At the r2SCAN+rVV10 level, monoclinic CsHg$_2$Cl$_5$ (111) [P2$_1$/m] shows a surface energy of 0.21 J/m^2.

At the HSE06 level, SrCd3O4 [Pm-3m] shows a formation energy per atom of -1.43 eV per atom.

According to Boltzmann equation in the hybrid HSE06, orthorhombic Cu$_5$ZnPt$_2$O$_8$ [Immm] (temperature: 300) (remark: without scattering by spins) has a HSE06-BTE ⟨κ$_l$⟩ at 300 K of 24.75 W/mK, a LTC in the most thermally resistive direction at 300 K from the phonon Boltzmann equation at the HSE06 level of 17.24 W/mK and a max-to-min anisotropy ratio of the phonon thermal conductivity at 300 K from HSE06 BTE calculations of 1.75.

According to r2SCAN, monoclinic Ti$_7$O$_9$N$_2$ [C2/m] has a cell volume per atom of 10.8 Å^3/atom.

According to r2SCAN, intrinsic part, bands filled at 300 K, MgBi2 [R-3m] has a spin Hall conductivity σ$_{SH}$ from the r2SCAN meta-GGA of 136 ħ/e S/cm and a σ$_{SH}$ (r2SCAN, spin ∥ spin current) of 288 ħ/e S/cm.

According to r2SCAN, orthorhombic Sc$_3$Se$_4$ [Cmmm] has a formation energy per atom of -1.96 eV per atom.

According to r2SCAN+rVV10, monoclinic Bi$_4$InS$_7$ (101) [Cm] has a surface energy of 0.29 J/m^2.

According to r2SCAN, rhombohedral ThMn$_3$NiP$_{12}$ [R-3] has a shear modulus G of 121 GPa and an E-modulus of 287 GPa.

According to r2SCAN's bands fitted to HSE06's (with spin-orbit coupling), tetragonal GaSnSbO$_6$ [P4$_2$nm] (temperature: 300, bands: hse06, carriers: electrons, doping: 19) has a band gap used in the calculation (HSE06 with spin-orbit coupling) of 3.04 eV.

According to r2SCAN, tetragonal PdPtHg$_2$ (112) [I4/mmm] has a surface energy of 0.88 J/m^2.

According to r2SCAN+rVV10, the (101) surface of Ga2O2NCl5 [P-1] has a surface energy of 0.09 J/m^2.

According to HSE06, trigonal TbCuTe$_2$ [P3m1] (remark: 4f levels left out) has a computed electronic band gap of 1.05 eV.